Computed values

PBE0 run on CuIn2SbS2 (I-4m2) finished: calculated band gap = 1.02 eV
PBE+U run on Cr4Zn3Fe5O16 (#21) finished: maximum site-projected spin moment = 4.300 μ_B
MACE-MPA-0 (machine-learned potential) run on MnFeSSe (#160), ε_biax = +1.2% in the (10-10) plane finished: strain energy per atom = 1.544 meV/atom, average in-plane stress (tensile positive) = 1.181 GPa
r²SCAN run on SnSiO4 (#65), ε_biax = -2% in the (001) plane finished: wavenumber of the lowest-lying optical phonon at the Brillouin zone centre (negative if imaginary) = 136.2 cm⁻¹, direction-averaged optical dielectric constant = 3.698
r²SCAN run on Ni4LuP2 (#136), ε_biax = +1.5% in the (100) plane finished: D(E) averaged from about 0.4 eV below to about 0.4 eV above EF = 0.672 states/eV per atom, strain energy per atom = 4.646 meV/atom, average in-plane stress (tensile positive) = 3.979 GPa
PBEsol run on V2CP (#194), constrained to the Nb2CP lattice finished: D(E) averaged from about 0.2 eV below to about 0.2 eV above EF = 0.655 states/eV per atom
LDA (VWN) run on BiSbSe3 (R3m) (remark: doubtful: the gap is so narrow that the bands may be crossed or inverted) finished: calculated band gap = 0.07 eV
PET-OMAD-S (machine-learned potential) run on IrSi2 (#225), uniaxially strained by +1.2% along [001] finished: wavenumber of the lowest-lying optical phonon at the Brillouin zone centre (negative if imaginary) = 261.2 cm⁻¹